optPBE-vdW predicts that monoclinic ordered Sr₀.₇₅Ca₀.₂₅Ag₂ (space group C2, No. 5) (remark: doubtful: it includes the strain energy of another functional's geometry) has an energy of mixing from CaAg2 and SrAg2 in the Imma structure of 4.846 meV/atom.